First-principles data

HSE06 ΔSCF run on bilayer of a-HfO2 on top of a-InGa3Zn2O8, Ga atom (bonded to 4 O at 1.83 to 1.95 Å; 2.5 Å from the defect's centre; 5.1 Å into the amorphous InGa3Zn2O8 from the interface) at an O vacancy (charge 0; 4.1 Å into the amorphous InGa3Zn2O8 from the interface) in a stack (remark: atoms' shifts narrowly missed their lab check; one small model of the interface; includes a wider rearrangement of the stack) finished: defect-induced shift in the Ga 2p binding energy of the same atom = 0.14 eV
HSE06 ΔSCF on r2SCAN geometries run on amorphous InGaZnO4, Ga atom (neighbours O at 1.89, 1.90, 1.98 and 2.08 Å; H at 1.69 Å; nearest metal Ga at 3.09 Å; 1.69 Å from the defect) at an O vacancy holding two H (charge +2; as one H on metal and a hydroxyl; the missing O was bonded to 1 In and 2 Ga; nearest metals Ga at 1.9 Å, Ga at 2.1 Å, In at 2.3 Å, Zn at 2.9 Å and Zn at 3.1 Å) (remark: not checked against measurements; a learned potential made the glass; includes a lasting rearrangement of the glass; without the cell's charged background, about 0.2 eV higher per unit of positive charge) finished: Ga 2p BE shift vs. mean Ga BE of the defect-free film = 0.38 eV
PBEsol ΔSCF on HSE06 geometries run on Al2O3/Al0.25Ga0.75N(0001) stack, Ga atom (bonded to 3 N at 1.94 Å; 2.0 Å from the defect's centre; 6.0 Å into the Al0.25Ga0.75N from the interface at the Ga face (0001) of Al0.25Ga0.75N) at an N vacancy (charge +1; 6.1 Å into the Al0.25Ga0.75N from the interface at the N face (000-1) of Al0.25Ga0.75N) in a stack (remark: atoms' shifts narrowly missed their lab check; one small model of the interface; the glass has partly ordered) finished: defect-induced shift in the Ga 2p binding energy of the same atom = 0.50 eV, initial-state contribution to the Ga 2p core-level shift relative to the same atom without the defect = 0.91 eV, ΔEB^final(Ga 2p), screening term only, vs. the same atom without the defect = -0.41 eV
r2SCAN ΔSCF on HSE06 geometries run on commensurately strained Al0.25Ga0.75N on (0001) GaN, Ga atom (bonded to 4 N at 1.95 to 1.96 Å; 6.2 Å into the GaN from the interface at the Ga face (0001) of GaN) in a stack (remark: atoms' shifts narrowly missed their lab check; one small model of the interface; the alloy is an ordered stand-in) finished: Ga 2p core-level shift with respect to the mean binding energy in the GaN interior = 0.00 eV
LAK ΔSCF on r2SCAN geometries run on amorphous In-Ga mixed oxide with a molar In-to-Ga ratio of 3:1, Ga atom (with a share of the trapped electrons; neighbours O at 1.94 and 1.94 Å; H at 1.76 Å; nearest metal In at 2.77 Å; 1.76 Å from the defect) at an O vacancy holding one H (charge -1; as H on metal; the missing O was bonded to 3 In and 1 Ga; nearest metals In at 2.1 Å, Ga at 2.2 Å, In at 2.5 Å, In at 2.7 Å and In at 3.7 Å) (remark: not checked against measurements; a learned potential made the glass; it may ionize in a larger cell; metals trap two of the electrons, and in HSE06 such forms are almost never as stable as charge +1; without the cell's charged background, about 0.2 eV higher per unit of positive charge) finished: Ga 2p BE shift vs. mean Ga BE of the defect-free film = -0.66 eV
r2SCAN ΔSCF run on amorphous oxide with a metal composition of In:Ga:Zn = 3:1:2, Ga atom (neighbours O at 1.83, 1.92, 1.93, 1.98 and 2.17 Å; nearest metal In at 3.09 Å), defect-free, quenched sample 4 (remark: not checked against measurements; a learned potential made the glass) finished: Ga 2p BE shift vs. mean Ga BE of the defect-free film = 0.02 eV
HSE06 ΔSCF on r2SCAN geometries run on wurtzite GaN, Ti-for-Ga substitution (Ti_Ga), charge +1, atom: Ga with 4 N at 1.94 to 1.99 Å, 3.2 Å from the defect (remark: such values missed their lab check, which had only other elements) finished: Ga 2p XPS chemical shift relative to the defect-free host = 0.49 eV
HSE06 ΔSCF run on Si3N4/GaN (polar faces), Ga atom (bonded to 1 H at 1.61 Å and 3 N at 1.95 to 1.97 Å; 0.6 Å into the GaN from the interface at the Ga face (0001) of GaN) in a stack (remark: atoms' shifts narrowly missed their lab check; one small model of the interface) finished: Ga 2p core-level shift with respect to the mean binding energy in the GaN interior = -0.07 eV
LAK ΔSCF on r2SCAN geometries run on amorphous oxide with a metal composition of In:Ga:Zn = 5:1:3, Ga atom (neighbours O at 1.84, 1.85, 1.85 and 1.90 Å; nearest metal Zn at 2.99 Å), defect-free, quenched sample 4 (remark: not checked against measurements; a learned potential made the glass) finished: Ga 2p BE shift vs. mean Ga BE of the defect-free film = -0.11 eV
r2SCAN ΔSCF run on amorphous oxide with a metal composition of In:Ga:Zn = 1:3:2, metal atom (of those within 4 Å) whose 1s level changes most at interstitial H (charge +1) (remark: not checked against measurements; a learned potential made the glass; without the cell's charged background, about 0.2 eV higher per unit of positive charge) finished: mean Ga 2p core-level binding-energy shift over 8 Ga sites (relative to the Ga mean in the defect-free film) = 0.37 eV, lowest shift in Ga 2p core-electron binding energy (ΔCEBE) among 8 gallium sites, measured from the gallium mean in the defect-free film = -0.02 eV, Ga 2p BE shift vs. the defect-free film's Ga mean (highest of 8 sites occupied by Ga) = 0.71 eV, mean Zn 2p core-level binding-energy shift over 10 Zn sites (relative to the Zn mean in the defect-free film) = 0.41 eV, lowest shift in Zn 2p core-electron binding energy (ΔCEBE) among 10 zinc sites, measured from the zinc mean in the defect-free film = -0.06 eV, Zn 2p BE shift vs. the defect-free film's Zn mean (highest of 10 sites occupied by Zn) = 0.88 eV
r2SCAN ΔSCF run on beta-Ga2O3 (space group C2/m), C-for-O substitution (C_O), charge +4, on the O site with 3 Ga at 1.84 to 1.94 Å, atom: Ga with 4 O at 1.84 to 2.36 Å and 1 Ga at 2.55 Å, 1.1 Å from the defect (remark: such values missed their lab check, which had only other elements) finished: Ga 2p core-level shift relative to the same site in the perfect crystal = 1.78 eV, Ga 2p core-level binding energy shift relative to the average over Ga sites in the perfect crystal = 1.82 eV, initial-state Ga 2p binding-energy shift with respect to the corresponding site in the pristine crystal = 2.27 eV, ΔEB(Ga 2p) due to final-state effects (vs. the same site in the pristine host) = -0.49 eV
LAK ΔSCF on r2SCAN geometries run on amorphous In-Ga mixed oxide with a molar In-to-Ga ratio of 1:5, Ga atom (with a share of the trapped electrons; neighbours O at 1.91, 1.92 and 1.93 Å; nearest metal Ga at 2.46 Å; 1.52 Å from the defect) at an O vacancy (charge 0; the missing O was bonded to 3 Ga; nearest metals Ga at 1.5 Å, Ga at 1.6 Å, Ga at 2.2 Å, Ga at 3.5 Å and Ga at 3.9 Å) (remark: not checked against measurements; a learned potential made the glass) finished: Ga 2p BE shift vs. mean Ga BE of the defect-free film = -0.64 eV